DFT results

[RPBE//r2SCAN+rVV10] restructured clean m-HfO₂(001) after substituting 2 Br for each of 0.9 O atoms per nm², reaction O(surface) + 2 HBr(g) → 2 Br(surface) + H2O(g), periodic surface cell, 1.05 nm² in area (remark: not checked against measurements): mean reaction energy (from zero up to this coverage) = -2.03 eV
[r2SCAN+rVV10] clean Al(111) surface after uptake of 4.8 Br atoms/nm², reaction 1/2 Br2(g) → Br(surface), periodic surface cell, 0.83 nm² in area (remark: this method missed its lab check; a rebuilt layer, which a real surface needn't reach): mean reaction energy (from zero up to this coverage) = -1.89 eV, mean reaction energy (from 3.6 per nm² up to this coverage) = -2.02 eV